{"formula": "LiMnTiO4 (lithium manganese titanium oxide)", "sg": "C2/c", "xc": "r²SCAN+U", "volume [Å³/atom]": 11}